| formula | space group | theory | energy of formation [eV per atom] |
|---|---|---|---|
| orthorhombic Cs2Rb2KNa3S4 | Fmm2 | LDA | -1.31 |